{"compound": "bare TiN(100) versus amorphous HfO2 with 6.7 OH per nm²", "system": "initial uptake of diethylzinc with no inhibitor, precursor supplied at 10 Pa", "method": "transition-state theory on rev-vdW-DF2//r2SCAN+rVV10 (no better than guessing on published processes)", "remark": "this method missed its lab check on sticking probabilities; first steps on ideal surfaces, not a film's selectivity; one patch of a glass that a learned potential made; the limits are for a further step that takes 1 s or no time; this approach missed its lab check on selectivity; uptake on TiN(100) may be too high", "lower limit of log10 of the uptake rate on TiN(100) over that on HfO2 (150 °C)": -11.2, "lower limit of log10 of the uptake rate on TiN(100) over that on HfO2 (250 °C)": -8.9, "lower limit of log10 of the uptake rate on TiN(100) over that on HfO2 (350 °C)": -7.4, "upper limit of log10 of the uptake rate on TiN(100) over that on HfO2 (150 °C)": -4.8, "upper limit of log10 of the uptake rate on TiN(100) over that on HfO2 (250 °C)": -3.6, "upper limit of log10 of the uptake rate on TiN(100) over that on HfO2 (350 °C)": -2.8}